Sc2NbB6 (#191), strained +1.8% in shear between [11-20] and [1-100] / PET-OMAD-S (machine-learned potential) / energy relative to the unstrained structure 2.290 meV atom⁻¹ / tangential stress 4.321 GPa
W6Cu7 (#166) / r²SCAN / K_0 259 GPa
KMg4PAs2 (#123), at 4 GPa / GW (G0W0@r²SCAN) / computed minimum direct energy gap 1.857 eV
AuIn2SnBi (#156), ε_biax = +3% in the (0001) plane, all other strains zero / SCAN+rVV10 / electronic density of states near the Fermi level (within about 0.2 eV) 0.461 states/eV per atom / energy relative to the unstrained structure 16.76 meV atom⁻¹ / mean biaxial stress (tension positive) 3.234 GPa
C10H8Br2F2Sb2Ni (#2) / r²SCAN+rVV10 / net magnetic moment μ 0.1 Bohr magnetons per atom
BaAl2SnO6 (#123), at 12 GPa / BEEF-vdW / volume 10 Å^3/atom
Rh4Zn3P (#139) / PET-MAD-S 1.6 (machine-learned potential) / Hill-averaged shear modulus G_H 75.67 GPa / aggregate Young's modulus Y (VRH) 199.8 GPa / elastic modulus C11 299.2 GPa / elastic modulus C12 126.5 GPa / elastic modulus C13 136.0 GPa / elastic modulus C33 268.7 GPa
Pb7S3SeTe3 (#160) / SevenNet-0 (machine-learned potential) / volume 31 Å^3/atom